First-principles data

With DFT (PBE), we obtain for ScAlN2 (C2/m) (+1.6% biaxial strain in the (010) plane, other dimensions held) a mean NN distance of 2.135 Å, a shortest N nearest-neighbour distance of 2.065 Å and a longest N bond length in the first coordination shell of 2.320 Å. Calculations on NaCaIn3P4 (P-43m) (on the lattice of NaSrIn3P4) with DFT (PBE) yield a mean NN distance of 2.713 Å and an average Ca-site bond length (4 nearest neighbors) of 2.809 Å. Calculations on orthorhombic titanium tin sulfide TiSnS₄ (Imma) (+1.5% biaxial (100) strain at constant perpendicular cell length) with DFT (PBE) yield a mean NN distance of 2.490 Å, a shortest S nearest-neighbour distance of 2.444 Å and a longest S bond length in the first coordination shell of 2.654 Å. With r2SCAN meta-GGA, we obtain for trigonal TiSiC₂ (P3m1) (in the ZrSiC₂ lattice) a mean NN distance of 2.028 Å and an average Ti-site bond length (4 nearest neighbors) of 2.099 Å. With DFT (PBE), we obtain for trigonal Ti₂Mo₂CN₃ (P3m1) (uniaxial strain ∥ [0001]: -1.5%, transverse dimensions constant) a mean NN distance of 2.148 Å, a shortest N nearest-neighbour distance of 2.130 Å and a longest N bond length in the first coordination shell of 2.199 Å. With DFT (PBEsol), we obtain for orthorhombic yttrium scandium indium nitride YScInN₃ (Imm2) (in the YScGaN₃ lattice) a mean NN distance of 2.215 Å and an average In-site bond length (6 nearest neighbors) of 2.295 Å. With DFT-LDA, we obtain for a two-dimensional crystal of ReSeTe (remark: doubtful) a mean NN distance of 2.553 Å, an out-of-plane distance between the outermost atoms of 3.189 Å, a lattice constant a of 3.508 Å and an average Re-site bond length (6 nearest neighbors) of 2.580 Å. With r2SCAN meta-GGA, we obtain for trigonal RuVCN (P3m1) (in the RuMoCN lattice) a mean NN distance of 2.059 Å and an average V-site bond length (6 nearest neighbors) of 2.125 Å. With DFT (PBE), we obtain for Ti3Co2Ni2Si5 (Pmm2) (+3% biaxial strain in the (001) plane, other dimensions held) a mean NN distance of 2.415 Å, a shortest Ti nearest-neighbour distance of 2.400 Å and a longest Ti bond length in the first coordination shell of 3.044 Å. Calculations on trirutile-type MgTa₂O₆ (uniaxial strain ∥ [001]: +3.6%, transverse dimensions constant) with DFT (PBEsol) yield a mean NN distance of 2.010 Å, a shortest Ta nearest-neighbour distance of 1.993 Å and a longest Ta bond length in the first coordination shell of 2.021 Å. With DFT (PBEsol), we obtain for monoclinic intermetallic ScVMo₂ (P2/m) (+3% biaxial (010) strain at constant perpendicular cell length) a mean NN distance of 2.665 Å, a shortest V nearest-neighbour distance of 2.630 Å and a longest V bond length in the first coordination shell of 3.281 Å. With DFT (PBE), we obtain for tetragonal strontium zirconium hafnium oxide Sr₂ZrHfO₆ (P4/mmm) (in the Sr₂ZrTiO₆ lattice) a mean NN distance of 2.196 Å and an average Hf-site bond length (6 nearest neighbors) of 2.030 Å. Calculations on a two-dimensional crystal of W₂Sn₂STe₇ with rev-vdW-DF2 yield a mean NN distance of 2.684 Å, an out-of-plane distance between the outermost atoms of 9.805 Å, a lattice constant a of 3.643 Å, a lattice parameter b of 7.433 Å and a mean radius of the first coordination shell around the tin site of 3.092 Å. Calculations on trigonal intermetallic CoCuSn₂ (P-3m1) (-2.4% biaxial (11-20) strain at constant perpendicular cell length) with DFT (PBEsol) yield a mean NN distance of 2.497 Å, a shortest Cu nearest-neighbour distance of 2.461 Å and a longest Cu bond length in the first coordination shell of 2.626 Å. With DFT (PBEsol), we obtain for wurtzite ZnTe (P6₃mc) (uniaxial strain ∥ [0001]: -3%, transverse dimensions constant) a mean NN distance of 2.590 Å, a shortest Zn nearest-neighbour distance of 2.590 Å and a longest Zn bond length in the first coordination shell of 2.604 Å. With r2SCAN meta-GGA, we obtain for a two-dimensional crystal of PtSSe (-1.5% in-plane biaxial strain) a mean NN distance of 2.417 Å, an out-of-plane distance between the outermost atoms of 2.717 Å, a shortest Se nearest-neighbour distance of 2.487 Å and a longest Se bond length in the first coordination shell of 2.497 Å.